Simulation summary

crystal & system & theory & trap level E_t − E_v (0/-) [eV] & pressure coefficient of ε(0/-1) − E_V [meV/GPa] & ∂(E_CBM − ε(0/-1))/∂P [meV/GPa] \\
\hline
diamond cubic silicon & iron in an interstitial position adjacent to substitutional zinc, ground-state configuration in each charge state & r2SCAN & 0.50 & -11 & -6 \\